Formula	Space group	System	Functional	Remark	Isotropic component of the phosphorus-31 hyperfine tensor [MHz]	³¹P dipolar HFC A_dip (A∥ = A_iso + 2A_dip) [MHz]
zinc-blende GaP	F-43m	Si on Ga's site next to a vacancy of Ga, charge 0, spin 1, about Cs symmetry, nucleus: P with 3 Ga at 2.35 Å, with the most spin, mean of 2 alike	DD-PBE0 on HSE06 geometries	the isotropic part lacks core polarization	197	91.8
beta-Si3N4	P63/m	Mg on Si's site next to P on Si's site, charge +1, spin 1, about C1 symmetry, nucleus: P with 4 N at 1.57 to 1.69 Å, part of the defect, 3.58 Å from the atom with the most spin	hybrid DFT (HSE06)	the isotropic part lacks core polarization	-2.71	0.47
4H-SiC	P63mc	P on Si's site next to Ti on Si's site, 4H polytype, charge 0, spin 1/2, on the quasi-cubic site of Si and the quasi-cubic site of Si, about C1 symmetry, nucleus: P with 4 C at 1.75 to 1.83 Å, part of the defect, 3.16 Å from the atom with the most spin	r2SCAN on HSE06 geometries	the isotropic part lacks core polarization	198	5.85
zinc blende InP	-	In vacancy adjacent to an O atom occupying a P lattice site, charge -1, spin 1/2, about Cs symmetry, nucleus: P with 3 In at 2.55 Å, with the most spin	PBEsol on HSE06 geometries	the isotropic part lacks core polarization; in a test radical the isotropic part was over 25% off the all-electron value	231	183